Computed values

r2SCAN meta-GGA run on heavily niobium-doped ZnO (P63mc, 6.25% of the zinc replaced, 2.6×10²¹ dopant atoms/cm³), periodic impurity array (q = 0), undoped r2SCAN latt. params., site sym. 3m (remark: not checked against measurements) finished: mean bond distance between the niobium atom and its first neighbours = 2.052 Å, shortest distance from Nb to an atom in its first coordination shell = 2.016 Å, longest Nb nearest-neighbor bond length = 2.159 Å, Nb displacement from the substitutional site = 0.35 Å, spin magnetic moment per dopant atom = 2.04 μ_B, average distance from the original host atom to its nearest neighbors before substitution = 1.973 Å
r2SCAN+rVV10 run on a free-standing (011) film of 8 cation layers cut from polar orthorhombic (Pca21) HfO2, polar axis c, with 3 × (O replaced by 2 F) on each face per 37 Å² cell (remark: not checked against measurements) finished: vertical distance from cation layer 1 to cation layer 2, counted from the surface with positive bound charge = 1.793 Å, vertical distance from cation layer 2 to cation layer 3, counted from the surface with positive bound charge = 1.894 Å, vertical distance from cation layer 3 to cation layer 4, counted from the surface with positive bound charge = 1.710 Å, vertical distance from cation layer 4 to cation layer 5, counted from the surface with positive bound charge = 1.914 Å, vertical distance from cation layer 5 to cation layer 6, counted from the surface with positive bound charge = 1.656 Å, vertical distance from cation layer 6 to cation layer 7, counted from the surface with positive bound charge = 1.991 Å
B2GP-PLYP-D3(BJ)//ωB97X-D3(BJ) run on the gas-phase dissociative ionization e⁻ + Cr(acac) → Cr + acac⁺ (rearranged) + 2 e⁻, acac: acetylacetonato (remark: not checked against measurements) finished: thermochemical threshold at 0 K = 11.93 eV
optB86b-vdW on r2SCAN geometries run on hexagonal TaSi₂ (P6₂22, No. 180), Mg in solid solution, rich conditions defined by equilibrium with the elemental solids or by vacancy formation energies falling to zero, other intermetallic or compound phases disregarded (remark: not checked against measurements) finished: equilibrium E_a for interstitial diffusion from the ground-state site, Ta-rich = 5.56 eV, equilibrium E_a for interstitial diffusion from the ground-state site, Si-rich = 4.93 eV
HSE06 (partly with r2SCAN force constants) + T-matrix and Boltzmann transport run on C (Fd-3m), B on C's site, neutral, 1 unpaired electron, 1e20 defects/cm³ (remark: the same calculation in r2SCAN missed its lab check; leaves out scattering by the defect's spin or reorientation; the change in the bonds probably reaches beyond the atoms calculated; rough, as its electronic state depends on the k-points; the force constants are rough) finished: mode-averaged phonon-defect scattering rate at ν = 4 THz = 0.18 ns⁻¹, mode-averaged phonon-defect scattering rate at ν = 6 THz = 0.81 ns⁻¹, mode-averaged phonon-defect scattering rate at ν = 8 THz = 2.3 ns⁻¹, mode-averaged phonon-defect scattering rate at ν = 12 THz = 11 ns⁻¹, mode-averaged phonon-defect scattering rate at ν = 16 THz = 54 ns⁻¹, mode-averaged phonon-defect scattering rate at ν = 24 THz = 51 ns⁻¹
B2GP-PLYP-D3(BJ)//ωB97X-D3(BJ) run on gaseous NHSiMe3, name: trimethylsilylaminyl radical (remark: not checked against measurements) finished: IE_v = 9.68 eV, first adiabatic ionization energy (cation relaxes to a rearranged structure) = 5.58 eV, EA_v = 1.34 eV, vertical detachment energy of the anion = 2.17 eV
HSE06 hybrid DFT run on 2H-MoSe2 (P63/mmc), interstitial B (remark: a lower state may be missing; this method missed its lab check) finished: (+/0) charge transition level above the VBM = 0.42 eV, (+/0) charge transition level below the CBM = 0.99 eV, (0/−) charge transition level above the VBM = 0.69 eV, (0/−) charge transition level below the CBM = 0.72 eV
DD-r2SCAN run on Si, germanium–vacancy pair (Ge_Si–V_Si), total spin moment of 1 μB in the -1 charge state and 0 μB in the -2 charge state, with a metastable structure in the -1 charge state (remark: such values missed their lab check) finished: relaxation energy in charge state -1, from the equilibrium geometry of charge state -2 = 0.28 eV, relaxation energy in charge state -2, from the equilibrium geometry of charge state -1 = 0.32 eV
HSE06 (partly with r2SCAN force constants) + T-matrix and Boltzmann transport run on β-Ga2O3 (C2/m), Be on Ga's site, tetrahedral Ga site, charge -1, no free-carrier scattering, 1e20 defects/cm³, averaged over directions (remark: the same calculation in r2SCAN missed its lab check on dopants that give free carriers; the defect's scattering is probably a little low; the change in the bonds probably reaches beyond the atoms calculated) finished: κ_ph at 300 K for a 20 nm phonon-boundary scattering length = 5.19 W m-1 K-1, κ_ph at 300 K for a 100 nm phonon-boundary scattering length = 8.24 W m-1 K-1, κ_ph at 300 K for a 1000 nm phonon-boundary scattering length = 12.4 W m-1 K-1
HSE06 on r2SCAN geometries run on Al_i in amorphous CaMgSi₂O₆, in charge state 0, mean value across supercells (remark: not checked against measurements; a learned potential made the glass; charge or spin leaves the guest in some cells; a lower path may be missing) finished: activation barrier for moving 10 Å from the ground-state site = 3.77 eV
rev-vdW-DF2 run on Al(CH₃)₃F on Mo(110) (remark: this method missed its lab check; some starts fell apart, so it may be short-lived) finished: formation energy relative to Al(s), CH₄(g), HF(g) and H₂(g) = -0.97 eV
r2SCAN-D4/SMD//B3LYP-D4 run on splitting of the Ge-H bond of the SiGe model compound Ge(SiH₃)(OH)₂-H by the F⁻ anion in water, associative attack at 1 molar etchant, with 3 more water molecules included explicitly (remark: this method missed its lab check; ωB97M-V's barriers for Ge and SiGe are far above those from measured etch rates) finished: Gibbs free energy barrier at 25 °C (largest rise from the reactants or any preceding minimum) = 112.5 kJ/mol, decadic logarithm of the Eyring–Polanyi rate per bond in s⁻¹ at 25 °C with etchant at 1 mol dm⁻³ = -6.9
ωB97X-D3(BJ) run on gaseous BiPh⁻, doublet, anion of: phenylbismuth finished: q_Hirshfeld(Bi) = -0.54 e, Hirshfeld charge on the phenyl ligand = -0.46 e, unpaired spin population on bismuth from Hirshfeld analysis = 0.90, Hirshfeld spin population on the phenyl ligand = 0.10
RPBE//r2SCAN+rVV10 run on fluorinated anatase TiO₂(101) (10.3 F nm⁻²), reaction Ti(hfac)* + F* + Hhfac(g) → Ti(hfac)2* + HF(g) at a top Ti atom (originally bonded to 4 O and 2 F), surface unit cell of 1.16 nm² (remark: not checked against measurements; a state may be metastable; crowded by its periodic images) finished: reaction energy for uptake of the ligand = 1.32 eV
harmonic transition-state theory on optB88-vdW//rev-vdW-DF2 run on Al(CH₃)ClF* dissociation to Al(CH₃)F* + Cl* on the RhAl(110) surface exposing both Al and Rh (remark: the same calculation in rev-vdW-DF2 missed its lab check on barriers) finished: log10 k_f(200 °C) in s⁻¹ = 10.6, log10 k_f(300 °C) in s⁻¹ = 10.9, log10 k_f(400 °C) in s⁻¹ = 11.2, log10 of the reverse rate constant in s⁻¹ at 300 °C, per site at unit coverages = 10.5, log10 of the reactive sticking coefficient at 300 °C = 0.0
RPBE + transition-state theory with r2SCAN vibrations run on the Ru adatom on hcp Ru(10-12), ideal cut, lowest-energy termination (remark: the same calculation in r2SCAN missed its lab check; uses lower magnetic states in which it wasn't relaxed) finished: log10 of the defect diffusivity along [010] in cm²/s at 300 °C = -10.8, log10 of the surface-layer thickness–diffusivity product for mass transport (δD, cm^3 s^-1), 100 °C, along [010] = -27.2, log10 of the surface-layer thickness–diffusivity product for mass transport (δD, cm^3 s^-1), 300 °C, along [010] = -21.2, log10 of the surface-layer thickness–diffusivity product for mass transport (δD, cm^3 s^-1), 400 °C, along [010] = -19.6
LAK on r2SCAN geometries run on amorphous InGaZnO_x (In/Ga/Zn molar ratio 2/2/1), Ga atom (bonded to 5 O at 1.87 to 2.08 Å), no defects, quench #5 (remark: such values missed their lab check; a learned potential made the glass) finished: C_Q (e²qQ/h) of ⁷¹Ga = -25.9 MHz
r2SCAN+rVV10 run on a free-standing (-101) film of 8 cation layers cut from monoclinic (P21/c) ZrO2, with 1 × (3 O replaced by 2 N) on each face per 35 Å² cell (remark: not checked against measurements) finished: avg. bond length of surface O (CN = 2) = 1.99 Å, average Bader charge of surface O_2c = -1.30 e, avg. bond length of surface O (CN = 3) = 2.10 Å, average Bader charge of surface O_3c = -1.31 e
DFT (PBEsol) run on alpha-cristobalite SiO₂ (101) surface carrying 4.9 × 10¹⁴ single silanols/cm², band of the scissor of CH2 bonded to two C (one mode per cell) at the reacting site after the step O-H* + Ru(EtCp)(dmpd) → O-Ru(EtCp)* + Hdmpd (dmpd = 2,4-dimethylpentadienyl), 1.6 nm² supercell (remark: not checked against measurements; the product may have lower forms; rough, from few k-points) finished: infrared intensity per cell, sum of the two in-plane polarizations = 6.1 km/mol
DFT (PBEsol) run on c-BP, substitutional arsenic impurity at the boron site (As_B), q = +1, spin S = 1/2 (remark: from a small supercell, whose images affect the defect strongly) finished: on-site spring constant k_min of arsenic in the most compliant direction = 19.0 eV/Å², on-site force constant of As along the intermediate principal axis = 19.0 eV/Å², on-site IFC of As (stiffest axis) = 19.6 eV/Å²
LAK + Boltzmann transport with a constant mean free path run on WC-type NbN, after r2SCAN structural relaxation (remark: the same calculation in r2SCAN missed its lab check) finished: apparent carrier concentration from the magnitude of the mean Hall coefficient at 295 K = 0.0800 ×10²² cm⁻³, μ_H(295 K) per nm of mean free path = 5.82 cm²/(V s)
ωB97M-V/SMD//B3LYP-D4 run on first intermediate in the aqueous cleavage of the Si-O bond of Si(OH)3-OH by two HF, 3 further explicit waters, etchant at 1 mol/L, its parts already together, associative path; at this point: adduct finished: Si-O WBO (bond to leaving group) = 0.67, intrinsic atomic orbital partial charge on the central silicon atom = 1.92 e, leaving-oxygen IAO charge = -0.88 e, Wiberg index of the Si–F bond just formed = 0.48
PBE0-D3(BJ)//ωB97X-D3(BJ) run on the gas-phase dissociation MgCp(SMe) → MgCp + SMe (remark: not checked against measurements) finished: bond dissociation energy (BDE) at 0 K = 3.14 eV
rev-vdW-DF2//r2SCAN+rVV10 run on W(110) with its terrace covered by 3.5 F per nm², etch step *WF3 + *F → WF4(g) (the W is an adatom, and takes F from the terrace), surface unit cell of 1.13 nm² (remark: not checked against measurements; a structure isn't fully relaxed) finished: overall activation energy with desorption included, taken as the largest climb from any state to a later one = 4.67 eV